First-principles data

compound  case  theory  remark  binding energy (positive if bound) relative to interstitial H 6.7 Å into the Si0.5Ge0.5 (Fermi level at mid-gap of Si0.5Ge0.5) [eV]  binding energy (positive if bound) relative to interstitial H 6.7 Å into the Si0.5Ge0.5 (Fermi level at the CBM of Si0.5Ge0.5) [eV]
a Si dangling bond (backed by one Ge, one O and one Si) with added H near the interface of HfO2/SiO2 on Si0.5Ge0.5(001) strained to Si  0.6 Å into the Si0.5Ge0.5 from interface 1, the upper (001) face of Si0.5Ge0.5 against SiO2  r²SCAN  one site in one model; a lower structure may be missing; the same calculation in HSE06 missed its lab check  2.55  2.34